Simulation summary

DFT (r2SCAN) run on rhombohedral TiCo₃ in R3̄m, No. 166, (0001) surface plane, 12.3 Å slab (remark: doubtful) finished: surface energy γ = 2.33 J m-2
DFT (r2SCAN) run on PtPdNi2Si2Ge2 in Pm finished: cell volume per atom = 14.1 A^3/atom